First-principles data

| crystal | system | theory | remark | result |
|---|---|---|---|---|
| an isolated pair of neutral Zn and Tl atoms | lowest electronic state found, classical scattering by the repulsive part of the potential, by centre-of-mass energy | scalar-relativistic LDA | not checked against measurements | transport cross section at 100 eV 4.77 Å²; transport cross section at 300 eV 3.09 Å²; transport cross section at 1000 eV 1.73 Å²; transport cross section at 3000 eV 0.963 Å² |
| a-In–Ga–Zn–O with cation ratio In:Ga:Zn = 2:1:1 | O atom (bonded to 3 In and 1 Zn; 3.50 Å from the defect) (the higher in coupling of 2 such) at an O vacancy (charge 0; the missing O was bonded to 2 In and 1 Ga; nearest metals Ga at 1.6 Å, In at 1.7 Å, In at 2.2 Å, Zn at 3.8 Å and In at 3.9 Å) | LAK on r²SCAN geometries | such values missed their lab check; a learned potential made the glass | nuclear quadrupole coupling constant C_Q of ¹⁷O 2.06 MHz |
| wurtzite GaN | S_N defect, using elemental reference phases for the atomic chemical potentials | r²SCAN with HSE06 band edges | not converged with the cell's size; not checked against measurements | energy of defect formation with the Fermi level at the gap centre 0.59 eV; thermodynamically stable charge state at E_F = E_VBM + E_g/2 1 e |
| Ti(CH3)(NH3)Cl3 adsorbed on N/Ti-terminated TiN(100) | - | r²SCAN+rVV10//rev-vdW-DF2 | the same calculation in rev-vdW-DF2 missed its lab check | reaction energy of formation from solid titanium and the gases CH₄, HCl, NH₃ and H₂ -8.04 eV |